Computed values

formula	space group	theory	result
PaIrAl	P-62m	r2SCAN	electronic density of states N(EF) with SO coupling 0.51 per eV per atom
AcOs₂Si₂	No. 139	r2SCAN	electronic density of states N(EF) with SO coupling 0.37 per eV per atom
HfZrTiAl	No. 119	r2SCAN	electronic density of states N(EF) with SO coupling 1.12 per eV per atom; E_coh (SOC) 5.19 eV/atom
TiTaNbMo	Imm2	r2SCAN	electronic density of states N(EF) with SO coupling 1.03 per eV per atom
Pd₆Au₅Te	No. 71	r2SCAN	electronic density of states N(EF) with SO coupling 0.34 per eV per atom
La₃FeSn	No. 99	r2SCAN	electronic density of states N(EF) with SO coupling 0.49 per eV per atom
ScNiPt₆	No. 123	r2SCAN	electronic density of states N(EF) with SO coupling 0.90 per eV per atom; E_coh (SOC) 5.50 eV/atom
Ni3Ir	Pm-3m	r2SCAN	electronic density of states N(EF) with SO coupling 1.37 per eV per atom; E_coh (SOC) 4.99 eV/atom
Ti₂PdSn	No. 139	r2SCAN	electronic density of states N(EF) with SO coupling 0.67 per eV per atom
SrGaSn	No. 194	r2SCAN	electronic density of states N(EF) with SO coupling 0.18 per eV per atom
Y₄SnSbN	No. 63	r²SCAN+rVV10	electronic density of states N(EF) with SO coupling 0.44 per eV per atom
Sr₂Ni₄ZnSb₃	No. 115	r2SCAN	electronic density of states N(EF) with SO coupling 0.53 per eV per atom
Ag₅Au₆Zn	No. 12	r2SCAN	electronic density of states N(EF) with SO coupling 0.30 per eV per atom
Mg2WRh5B2	P4/mbm	r2SCAN	electronic density of states N(EF) with SO coupling 0.33 per eV per atom; E_coh (SOC) 5.44 eV/atom
HfFeSi	No. 189	r2SCAN	electronic density of states N(EF) with SO coupling 0.37 per eV per atom; E_coh (SOC) 5.76 eV/atom
VAu	C2/m	r2SCAN	electronic density of states N(EF) with SO coupling 0.62 per eV per atom
Mn₂Pd₃Pt₂	No. 12	r2SCAN	electronic density of states N(EF) with SO coupling 0.80 per eV per atom
CaPdAuGa₂	No. 119	r2SCAN	electronic density of states N(EF) with SO coupling 0.40 per eV per atom
HfZr5In4	P4/mmm	r2SCAN	electronic density of states N(EF) with SO coupling 0.71 per eV per atom
Pt₈Ga₂Si	No. 12	r2SCAN	electronic density of states N(EF) with SO coupling 0.39 per eV per atom
Y4Ni2Ge4Bi	C2/m	r2SCAN	electronic density of states N(EF) with SO coupling 0.36 per eV per atom
CrPd5Au2	I4/mmm	r2SCAN	electronic density of states N(EF) with SO coupling 0.87 per eV per atom
Y₂In₉Sn	No. 123	r2SCAN	electronic density of states N(EF) with SO coupling 0.46 per eV per atom
TiMo₂Sn	No. 40	r2SCAN	electronic density of states N(EF) with SO coupling 0.40 per eV per atom